{"compound": "bilayer Ruddlesden-Popper Sr3Mo2O7", "system": "face: (0 0 1)", "method": "the study of a magnetic slab (r2SCAN)", "rise of the most magnetic element's moment at the face [μB]": 0.00}